formula; space group; method; per-atom electron population of the occupied Bi(6s) states; mean energy of the filled bismuth 6s states measured from the valence band edge [eV]; per-atom electron population of the occupied Bi(6p) states; mean energy of the filled bismuth 6p states measured from the valence band edge [eV]; per-atom electron population of the occupied W(5d) states; mean energy of the filled tungsten 5d states measured from the valence band edge [eV]
WBi2O6; Aea2; r²SCAN; 1.8; -7.90; 1.3; -3.29; 3.1; -4.53